First-principles data

chalcopyrite MgSiAs2 (space group No. 122) by DD-r2SCANH with spin-orbit coupling → offset of the lowest direct gap above the band gap computed with DD-r²SCANH 0.00 eV
GaNbO4 (space group No. 109) by DD-r2SCANH with spin-orbit coupling → offset of the lowest direct gap above the band gap computed with DD-r²SCANH 0.00 eV
NaBeAsO4 (space group I-4) by DD-r2SCANH with spin-orbit coupling → offset of the lowest direct gap above the band gap computed with DD-r²SCANH 0.28 eV
calcite-type MgCO3 by DD-r2SCANH → offset of the lowest direct gap above the band gap computed with DD-r²SCANH 0.44 eV
NaF2(BF4) (space group No. 2) by DD-r2SCANH → offset of the lowest direct gap above the band gap computed with DD-r²SCANH 0.06 eV
NaLaTi2O6 (space group R32) by DD-r2SCANH with spin-orbit coupling → offset of the lowest direct gap above the band gap computed with DD-r²SCANH 0.07 eV
Rb2O (space group No. 14) by DD-r2SCANH with spin-orbit coupling → offset of the lowest direct gap above the band gap computed with DD-r²SCANH 0.00 eV
PTeO3F3 (space group Cc) by DD-r2SCANH with spin-orbit coupling → offset of the lowest direct gap above the band gap computed with DD-r²SCANH 0.05 eV
delafossite AgScO2 (space group R-3m) by DD-r2SCANH with spin-orbit coupling → offset of the lowest direct gap above the band gap computed with DD-r²SCANH 0.67 eV
BC2N (space group No. 25) by DD-r2SCANH → offset of the lowest direct gap above the band gap computed with DD-r²SCANH 0.23 eV
SnO2 (space group No. 62) by DD-r2SCANH with spin-orbit coupling → offset of the lowest direct gap above the band gap computed with DD-r²SCANH 0.00 eV
NbTeBr3 (space group No. 13) by DD-r2SCANH with spin-orbit coupling → offset of the lowest direct gap above the band gap computed with DD-r²SCANH 0.12 eV
Ba3Bi2TeO9 (space group No. 5) by DD-r2SCANH with spin-orbit coupling → offset of the lowest direct gap above the band gap computed with DD-r²SCANH 0.04 eV
NaScS2 (space group No. 227) by DD-r2SCANH → offset of the lowest direct gap above the band gap computed with DD-r²SCANH 0.00 eV
K3TiS4 (space group Pmm2) by DD-r2SCANH → offset of the lowest direct gap above the band gap computed with DD-r²SCANH 0.00 eV
CsAuCl2 (space group No. 140) by DD-r2SCANH with spin-orbit coupling → offset of the lowest direct gap above the band gap computed with DD-r²SCANH 0.51 eV
RbCuHfS3 (space group No. 63) by DD-r2SCANH with spin-orbit coupling → offset of the lowest direct gap above the band gap computed with DD-r²SCANH 0.01 eV
Ba2TaO3N (space group No. 71) by DD-r2SCANH with spin-orbit coupling → offset of the lowest direct gap above the band gap computed with DD-r²SCANH 0.00 eV
SrSiO3 (space group Pna21) by DD-r2SCANH with spin-orbit coupling → offset of the lowest direct gap above the band gap computed with DD-r²SCANH 0.11 eV
LiScBr4 (space group No. 13) by DD-r2SCANH with spin-orbit coupling → offset of the lowest direct gap above the band gap computed with DD-r²SCANH 0.09 eV
BaPbHgF6 (space group No. 156) by DD-r2SCANH with spin-orbit coupling → offset of the lowest direct gap above the band gap computed with DD-r²SCANH 1.29 eV
TaI3Br (space group No. 12) by DD-r2SCANH with spin-orbit coupling → offset of the lowest direct gap above the band gap computed with DD-r²SCANH 0.03 eV
BaP2N4 (space group Ima2) by DD-r2SCANH with spin-orbit coupling → offset of the lowest direct gap above the band gap computed with DD-r²SCANH 0.00 eV
Ca2Hf7O16 (space group No. 148) by DD-r2SCANH with spin-orbit coupling → offset of the lowest direct gap above the band gap computed with DD-r²SCANH 0.03 eV